Formula  Theory  Shortest bond from adsorbate C to surface Ru [Å]  Shortest bond from adsorbate N to surface Ru [Å]  Shortest bond from adsorbate O to surface Ru [Å]  Longest C-H bond length within the adsorbate [Å]  Longest C-N bond length within the adsorbate [Å]  C-C bond length within the adsorbate [Å]
CH3C(O)NCH adsorbate on Ru(0001)  rev-vdW-DF2  2.03  2.14  2.17  1.10  1.39  1.49